DFT results

ordered GeSe0.25S0.75 (P-1, #2), Au incorporated on the Ge sublattice (AuGe), ordered alloy, host site 2i (neighbors: 2 × S, 1 × Se, ⟨d⟩ = 2.48 Å)
functional: DD-RSH-CAM
closest gold–sulfur distance, charge state +1: 2.38 Å
gold displacement from the lattice site in the +1 charge state: 0.86 Å
closest gold–sulfur distance, charge state 0: 2.35 Å
gold displacement from the lattice site in the 0 charge state: 0.88 Å
closest gold–sulfur distance, charge state -1: 2.32 Å
gold displacement from the lattice site in the -1 charge state: 1.03 Å